Computed values

CH3C(CH)(CH3)NH2 adsorbed on Cu(111) by rev-vdW-DF2 => net QTAIM charge on the adsorbate -0.35 e, ΔΦ_ads at an area of 0.9 nm² per adsorbate -1.14 eV, maximum harmonic vibrational wavenumber of the adsorbate 3405 cm^-1